Computed values

## single N-for-Cl substitution in a free-standing monolayer of beta-ZrNCl
HSE06 results
remark: such sites, shapes and spins missed their lab check
overall spin moment when the charge is +2: 0.0 μB
overall spin moment when the charge is +1: 1 μB
overall spin moment when the charge is 0: 0.0 μB
overall spin moment when the charge is -1: 1 μB
overall spin moment when the charge is -2: 0.0 μB

## an O vacancy with added 2 H near the interface of amorphous SiO2 on amorphous InGaZnO4 (model 2), 5.7 Å into the amorphous SiO2 from interface 2
HSE06 results
remark: one site in one model
spin-only total magnetic moment of the supercell, charge state 0: 0.00 μB

## (110)-oriented rock-salt MgO/CaO superlattice, 3 and 1 cation planes in turn, stress-free, space group Pmmm, pseudocubic axes a ≤ b, single domain at 0 K and fixed strain
LDA results
remark: not checked against measurements; r2SCAN+rVV10 misses the rise in permittivity seen in real (Be,Mg)O films
dielectric constant κ normal to the layers, averaged over the field range ±1 MV/cm: 12.3
induced polarization perpendicular to the layers at E = 1 MV/cm: 1.00 μC/cm²
energy storage density (ESD) for a cross-plane field of 1 MV/cm: 0.50 J/cm³

## bare Ru(0001) slab, reaction [C5H6O2]H* + Ru(EtCp)2 → [C5H6O2]Ru(EtCp)* + EtCpH (Ru(EtCp)2 = bis(ethylcyclopentadienyl)ruthenium) at a full inhibitor layer of acetylacetone (enol) (bound by Hacac → C5H7O2* + ½ H2; 2.5 per nm²), 1.57 nm² surface unit cell
r2SCAN+rVV10 results
Bader atomic charge of the O atom taking part in the reaction, at the transition state: -1.17 e
Bader atomic charge of the H atom taking part in the reaction, at the transition state: 0.45 e
Bader atomic charge of the Ru atom taking part in the reaction, at the transition state: 0.75 e
Bader atomic charge of the C atom taking part in the reaction, at the transition state: -0.19 e

## Y substituting for Al at the (10-14) twin boundary in corundum Al2O3, substituting on the most open Al site, charge 0, one solute atom per 0.67 nm²
r2SCAN results
remark: not checked against measurements
bulk-to-segregation-site energy difference for the solute, substitutional in bulk Al₂O₃ as reference (negative = exothermic segregation): -2.16 eV

## LaCp3 adsorbed on bare Cu(111), molecular adsorption, coverage 1.14 nm⁻²
rev-vdW-DF2 results
remark: the same calculation in r2SCAN+rVV10 missed its lab check; at best metastable, as a reacted form is lower in r2SCAN+rVV10
energy of adsorption, negative when adsorption is favorable: -0.94 eV

## methylated amorphous SiO2 (a model of SiOCH), with 2.8 Si-CH3 and 1.4 OH per nm², reaction O-[C3H9Si]* + HfCl4 → O-HfCl3* + [C3H9Si]Cl at a full inhibitor layer of (dimethylamino)trimethylsilane (bound by SiMe3(NMe2) + H* → SiC3H9* + C2H7N; 0.7 per nm²), 1.45 nm² cell
HSE06-D3(BJ)//r2SCAN+rVV10 results
remark: not checked against measurements; one patch of a glass that a learned potential made; the slab may have a lower form
apparent activation energy relative to the separated reactants: 0.87 eV
activation barrier relative to the adsorbed state: 1.50 eV
reaction energy before product desorption, relative to the separated reactants: -0.67 eV
ΔE_rxn (separated reactants → separated products): -0.07 eV

## MoO₂Cl₂(a) + H(a) → MoO₂Cl(a) + HCl(a) on tetragonal MoSi₂(112) (Si-terminated)
optB88-vdW//rev-vdW-DF2 results
remark: the same calculation in rev-vdW-DF2 missed its lab check; a lower path, on which other bonds change too, may exist; only an estimate, as no saddle converged
transition-state energy relative to the separately adsorbed reactants: 2.35 eV